DFT (r2SCAN) run on D022 VAl3 [I4/mmm] (remark: may be too low, without LO-TO splitting) finished: max. phonon frequency = 440 cm-1
r2SCAN+rVV10 run on monoclinic Rb2Al2Sb3 [C2/m, #12] (remark: may be too low, without LO-TO splitting) finished: max. phonon frequency = 307 cm-1
DFT (r2SCAN) run on tetragonal CaHf(AsO4)2 [I-4m2, #119] finished: max. phonon frequency = 965 cm-1, highest long-wavelength LO phonon frequency ω_LO = 960 cm-1, mean phonon frequency = 405 cm-1, equivalent Debye temperature for the first phonon frequency moment = 776 K, largest gap in the phonon spectrum = 209 cm-1, vibrational energy at 0 K = 75.3 meV per atom
r2SCAN+rVV10 run on tetragonal La2Hf2O5Te2 [I4/mmm, #139] finished: max. phonon frequency = 966 cm-1, highest long-wavelength LO phonon frequency ω_LO = 966 cm-1, mean phonon frequency = 252 cm-1, equivalent Debye temperature for the first phonon frequency moment = 484 K, largest gap in the phonon spectrum = 113 cm-1, vibrational energy at 0 K = 46.9 meV per atom
DFT (r2SCAN) run on orthorhombic Ca2Si [Pnma] finished: max. phonon frequency = 303 cm-1, highest long-wavelength LO phonon frequency ω_LO = 303 cm-1, mean phonon frequency = 173 cm-1, equivalent Debye temperature for the first phonon frequency moment = 331 K, largest gap in the phonon spectrum = 0 cm-1, vibrational energy at 0 K = 32.1 meV per atom
DFT (r2SCAN) run on triclinic Ca2AlTiSi2O9F [P1, #1] finished: max. phonon frequency = 1044 cm-1, highest long-wavelength LO phonon frequency ω_LO = 1029 cm-1, mean phonon frequency = 450 cm-1, equivalent Debye temperature for the first phonon frequency moment = 863 K, largest gap in the phonon spectrum = 177 cm-1, vibrational energy at 0 K = 83.6 meV per atom
r2SCAN+rVV10 run on triclinic C8H10CoN4O6S2 [P-1, #2] finished: max. phonon frequency = 3524 cm-1, highest long-wavelength LO phonon frequency ω_LO = 3524 cm-1, mean phonon frequency = 993 cm-1, equivalent Debye temperature for the first phonon frequency moment = 1906 K, largest gap in the phonon spectrum = 1259 cm-1, vibrational energy at 0 K = 184.8 meV per atom
DFT (r2SCAN) run on cubic Zr2C [Fd-3m] finished: max. phonon frequency = 609 cm-1, mean phonon frequency = 304 cm-1, equivalent Debye temperature for the first phonon frequency moment = 584 K, largest gap in the phonon spectrum = 244 cm-1, vibrational energy at 0 K = 56.6 meV per atom, specific heat c_v at 298 K = 0.314 kJ/(kg K)
r2SCAN+U+rVV10 run on Sr3Fe2O5Br2 [I4/mmm] finished: max. phonon frequency = 802 cm-1, highest long-wavelength LO phonon frequency ω_LO = 796 cm-1, mean phonon frequency = 253 cm-1, equivalent Debye temperature for the first phonon frequency moment = 485 K, largest gap in the phonon spectrum = 101 cm-1, vibrational energy at 0 K = 47.0 meV per atom
r2SCAN+U run on monoclinic Ca2NiRuO6 [C2/m, #12] (remark: has imaginary modes; may be too low, without LO-TO splitting) finished: max. phonon frequency = 707 cm-1
DFT (r2SCAN) run on gamma-nitrate of potash finished: max. phonon frequency = 1465 cm-1, highest long-wavelength LO phonon frequency ω_LO = 1465 cm-1, mean phonon frequency = 481 cm-1, equivalent Debye temperature for the first phonon frequency moment = 923 K, largest gap in the phonon spectrum = 519 cm-1, vibrational energy at 0 K = 89.5 meV per atom
r2SCAN+U run on rhombohedral BaNi4O8 [R-3m, #166] finished: max. phonon frequency = 669 cm-1, highest long-wavelength LO phonon frequency ω_LO = 664 cm-1, mean phonon frequency = 411 cm-1, equivalent Debye temperature for the first phonon frequency moment = 788 K, largest gap in the phonon spectrum = 0 cm-1, vibrational energy at 0 K = 76.4 meV per atom
DFT (r2SCAN) run on monoclinic Ag2CuF6 [P21/c, #14] (remark: may be too low, without LO-TO splitting) finished: max. phonon frequency = 494 cm-1
r2SCAN+U run on Ruddlesden–Popper dipotassium nickel tetrafluoride finished: max. phonon frequency = 525 cm-1, highest long-wavelength LO phonon frequency ω_LO = 510 cm-1, mean phonon frequency = 218 cm-1, equivalent Debye temperature for the first phonon frequency moment = 419 K, largest gap in the phonon spectrum = 0 cm-1, vibrational energy at 0 K = 40.6 meV per atom
DFT (r2SCAN) run on TiNiSb [F-43m] finished: max. phonon frequency = 253 cm-1, mean phonon frequency = 169 cm-1, equivalent Debye temperature for the first phonon frequency moment = 324 K, largest gap in the phonon spectrum = 0 cm-1, vibrational energy at 0 K = 31.4 meV per atom, specific heat c_v at 298 K = 0.308 kJ/(kg K)
r2SCAN+rVV10 run on monoclinic Cu2HgSnTeSe3 [Cm, #8] (remark: may be too low, without LO-TO splitting) finished: max. phonon frequency = 230 cm-1
DFT (r2SCAN) run on rhombohedral Ba7Sn(BO3)6 [R-3, #148] finished: max. phonon frequency = 1345 cm-1, highest long-wavelength LO phonon frequency ω_LO = 1345 cm-1, mean phonon frequency = 445 cm-1, equivalent Debye temperature for the first phonon frequency moment = 854 K, largest gap in the phonon spectrum = 200 cm-1, vibrational energy at 0 K = 82.8 meV per atom
r2SCAN+rVV10 run on Ca2Bi [I4/mmm] (remark: may be too low, without LO-TO splitting) finished: max. phonon frequency = 241 cm-1
DFT (r2SCAN) run on Ca2Pd3O8 [C2/m] finished: max. phonon frequency = 666 cm-1, highest long-wavelength LO phonon frequency ω_LO = 666 cm-1, mean phonon frequency = 378 cm-1, equivalent Debye temperature for the first phonon frequency moment = 725 K, largest gap in the phonon spectrum = 18 cm-1, vibrational energy at 0 K = 70.3 meV per atom
r2SCAN+U run on rhombohedral manganese hexafluorozirconate (MnZrF6) [R-3, #148] finished: max. phonon frequency = 634 cm-1, highest long-wavelength LO phonon frequency ω_LO = 634 cm-1, mean phonon frequency = 254 cm-1, equivalent Debye temperature for the first phonon frequency moment = 488 K, largest gap in the phonon spectrum = 148 cm-1, vibrational energy at 0 K = 47.3 meV per atom
r2SCAN+rVV10 run on orthorhombic InGaAlSb3 [Imm2, #44] finished: max. phonon frequency = 329 cm-1, highest long-wavelength LO phonon frequency ω_LO = 329 cm-1, mean phonon frequency = 154 cm-1, equivalent Debye temperature for the first phonon frequency moment = 295 K, largest gap in the phonon spectrum = 61 cm-1, vibrational energy at 0 K = 28.6 meV per atom
DFT (r2SCAN) run on monoclinic Li4BiRhO6 [C2, #5] finished: max. phonon frequency = 639 cm-1, highest long-wavelength LO phonon frequency ω_LO = 639 cm-1, mean phonon frequency = 339 cm-1, equivalent Debye temperature for the first phonon frequency moment = 650 K, largest gap in the phonon spectrum = 0 cm-1, vibrational energy at 0 K = 63.0 meV per atom
DFT (r2SCAN) run on monoclinic lanthanum polyphosphate (LaP3O9) [Cc, #9] finished: max. phonon frequency = 1311 cm-1, highest long-wavelength LO phonon frequency ω_LO = 1311 cm-1
DFT (r2SCAN) run on hexagonal Zr5GaSn3 [P63/mcm, #193] finished: max. phonon frequency = 248 cm-1, mean phonon frequency = 151 cm-1, equivalent Debye temperature for the first phonon frequency moment = 289 K, largest gap in the phonon spectrum = 0 cm-1, vibrational energy at 0 K = 28.0 meV per atom, specific heat c_v at 298 K = 0.243 kJ/(kg K)